First-principles data

[LDA on r2SCAN+rVV10 geometries] freestanding anatase (I41/amd) TiO₂ (100) slab with 8 cation layers, 2×1 cell, with 2 × (O replaced by 2 Cl) on each face per 72 Å² cell (remark: not checked against measurements; these methods wrongly put other TiO2 phases below rutile): energy relative to bulk rutile (P42/mnm) and free HCl and H₂O at 0 K = 64.5 meV per cation, relative energy of the corresponding bulk phase (bulk rutile, P42/mnm, taken as zero) = -35.8 meV per cation